Calculated properties

compound; space group; system; theory; result
Hf₃SnSe₇Te; P3m1; +2.4% biaxial strain in the (0001) plane, other dimensions held; r²SCAN+rVV10; "strain energy per atom 12.02 meV per atom; mean biaxial stress (tension positive) 2.958 GPa"
RhSnTe; P2₁/c; -1.5% biaxial strain in the (010) plane; r²SCAN; "strain energy per atom 6.806 meV per atom; mean biaxial stress (tension positive) -3.214 GPa"
BaCF; C2/m; +4.5% shear strain between [100] and [010]; N12; "strain energy per atom 2.889 meV per atom; shear stress component 0.971 GPa"
Ga₂Al₂NAs₃; P4̄m2; +2.25% biaxial strain in the (001) plane, other dimensions held; GFN1-xTB (tight binding); "strain energy per atom 9.003 meV per atom; mean biaxial stress (tension positive) 3.127 GPa"
Hg5ZnSe5Te; P3; +2% biaxial strain in the (0001) plane; PET-MAD-S 1.6 (machine-learned potential); "strain energy per atom 5.891 meV per atom; mean biaxial stress (tension positive) 1.583 GPa"
pyrite-type plumbic oxide; -; +1% biaxial strain in the (001) plane; r²SCAN; "strain energy per atom 1.500 meV per atom; mean biaxial stress (tension positive) 2.076 GPa"
NbCoCu₄; F4̄3m; -3% biaxial strain in the (001) plane; r²SCAN+rVV10; "strain energy per atom 26.03 meV per atom; mean biaxial stress (tension positive) -12.04 GPa"
chalcopyrite silver aluminium diselenide; -; -1% biaxial strain in the (001) plane; SevenNet-l3i5 (machine-learned potential); "strain energy per atom 0.762 meV per atom; mean biaxial stress (tension positive) -0.482 GPa"